Calculated properties

crystal & space group & theory & remark & effective mass of electrons [m0] \\
\hline
K2CdZnF6 & Fm-3m & HLE17 & - & 0.54 \\
C1 Ca1 Cs1 F1 O3 & P-6m2 & GGA-PBEsol & - & 0.51 \\
As1 B3 O6 & C2 & r²SCAN & - & 1.25 \\
titanium orthosilicate (TiSiO4) & Cmmm & TASK & - & 1.05 \\
B1 In1 N4 Sc2 & Pm & AM05 & - & 0.20 \\
Be2 Cd3 S3 Se2 & R3m & OFR2 & - & 0.17 \\
Hf4PdPt3Ge4 & P-43m & GGA-PBEsol & - & 0.83 \\
Cd3 Pb2 S1 Te4 & R3m & r²SCAN & - & 0.49 \\
Li-Ta-Ir-Al compound LiTaIrAl & F-43m & LDA & - & 0.30 \\
Au1 La2 Li1 O2 Se2 & P-4m2 & LDA & - & 0.25 \\
ordered In0.6Al0.4As0.8Sb0.2 & Imm2 & r2SCAN+D3(BJ) & - & 0.07 \\
Rb2Ag2TiSe4 & C222 & GGA-PBEsol & - & 0.79 \\
Ti-Rh-Cu-Sn compound TiRhCuSn & F-43m & HSE06 & doubtful: the gap is so narrow that the bands may be inverted & 1.17 \\
Ge1 Pd1 S4 & C2/m & r2SCAN+rVV10 & - & 0.48 \\
ordered Sc0.6In0.2Al0.2N & I4mm & r²SCAN & - & 0.30 \\
Ag4Au2TaNbSe7S & Pm & r²SCAN & - & 0.41 \\